Simulation summary

| formula | space group | case | theory | remark | result |
|---|---|---|---|---|---|
| monoclinic hafnium oxide | - | (Zr_Hf + F_O) complex, charge 0, spin 1/2, on the O site with 3 Hf at a mean 2.08 Å, about C1 symmetry, nucleus: Hf with 7 O at 2.06 to 2.24 Å, 3.36 Å from the atom with the most spin | hybrid DFT (HSE06) | - | net spin on the atom (in its Voronoi cell) 0.060 electrons; net p spin on the atom (in its PAW sphere) 0.001 electrons; net d spin on the atom (in its PAW sphere) 0.049 electrons |
| ZB gallium arsenide | - | Ti_Ga center, charge -1, spin 1, about Td symmetry, nucleus: Ga with 4 As at 2.42 to 2.47 Å, 4.03 Å from the atom with the most spin, mean of 12 alike | r2SCAN on HSE06 geometries | - | net spin on the atom (in its Voronoi cell) 0.013 electrons |
| α-alumina | - | Ru_Al center, charge -2, spin 1/2, about C1 symmetry, nucleus: O with 3 Al at 1.75 to 1.86 Å and 1 Ru at 2.23 Å, 2.23 Å from the atom with the most spin | hybrid DFT (HSE06) | this charge is never the stable one | isotropic ¹⁷O hyperfine coupling a -75.3 MHz; axial ¹⁷O hyperfine coupling b (A∥ = a + 2b) -9.34 MHz; quadrupole coupling eQVzz/h of ¹⁷O 2.43 MHz; field-gradient asymmetry η 0.64; net spin on the atom (in its Voronoi cell) 0.064 electrons; net s spin on the atom (in its PAW sphere) 0.008 electrons |
| amorphous InGaZnO4 with 6.9 OH/nm² | - | loss peak (mostly the O-H stretch of OH bonded to Ga and In; the lower in wavenumber of 2 such) in the infrared difference spectrum (after less before, reacting groups only, field normal to the surface, 20 cm-1 line width) of the step O-H* + O-AlCl2* → (O)2AlCl* + HCl (earlier: AlCl3 monomer binds at O-H and loses Cl as HCl), 1.2 nm² per periodic cell | r2SCAN+rVV10 | not checked against measurements; one small patch, and a learned potential made the glass; other bonds also changed, which the equation doesn't show; the product may have lower forms | infrared intensity lost (per cell, as that of one line of the same height) 14 km/mol |
| aqueous conversion of [SiO(C6H5O)(OH)2]⁻ (tetrahedral, singlet, ligand bound by 1 phenolic O) to [Si(C6H5O)(OH)4]⁻ (trigonal bipyramidal, singlet, ligand bound by 1 phenolic O) | - | balanced by liquid water; ligand, in any protonation state: phenolate | r2SCAN-D4/SMD//B3LYP-D4 with no outer waters | not checked against measurements | standard Gibbs energy change at 25 °C -2.2 kJ/mol |
| surface reaction SiI2(a) → SiI(a) + I(a) on the Si termination of TaSi2(10-12) in the presence of 15.7 preadsorbed Si atoms per nm² | - | slab cell with a surface area of 1.53 nm² | harmonic transition-state theory on RPBE//rev-vdW-DF2 | the barrier may be too high, as the path starts above the reactants' lowest state; counts from the reactant's rearranged layer; the top may be too high, as its layer is in a higher form than the reactant's; the layer is metastable | log10 of the reaction probability per collision from the gas (300 °C) 0.0 |
| bare (001) face of tetragonal-phase SrTiO3, terminated by a SrO plane | - | etch step SF6(g) → 2 F (each on 2 Sr) + SF4 (on 1 Sr), where the SF4 is held only through its F, with no bond from its S to the surface (SF6 breaking its S-F bond), 1.21 nm² slab cell | transition-state theory on RPBE//r2SCAN+rVV10 | not checked against measurements; a spin crossing wasn't calculated | log10 of the rate of crossing the barrier in s⁻¹ (from the gas at 1 Torr, per free site, 25 °C) 1.2; log10 of the rate of crossing the barrier in s⁻¹ (from the gas at 1 Torr, per free site, 250 °C) 2.5; log10 of the rate of crossing the barrier in s⁻¹ (from the gas at 1 Torr, per free site, 600 °C) 3.5 |
| ordered Hf0.5Zr0.5O2 | Pc, #7 | (V_O + Sr_Hf) complex, polar orthorhombic phase, Hf and Zr in alternate (001) planes, charge -2, on the O site with 2 Hf at 2.04 to 2.13 Å and 1 Zr at 2.17 Å, atom: Sr with 7 O at 2.34 to 2.96 Å, part of the defect | DFT (r2SCAN) | the vacancy's electrons may be shared out unevenly | Bader charge of Sr (ground state) 1.51 e |